DFT results

crystal	space group	method	Curie–Weiss temperature [K]
ferric selenite (Fe₂(SeO₃)₃)	P6₃/m	r²SCAN+U	-108